Simulation summary

[HSE] polar orthorhombic hafnium oxide (Pca2_1, #29), O vacancy adjacent to a F substitutional on O, charge 0, spin 1/2, on the O site with 3 Hf at a mean 2.10 Å and the O site with 4 Hf at a mean 2.18 Å, about C1 symmetry, nucleus: O with 3 Hf at 2.03 to 2.12 Å, 4.37 Å from the atom with the most spin (remark: the electron may be partly the host's own): net p spin on the atom (in its PAW sphere) = 0.007 electrons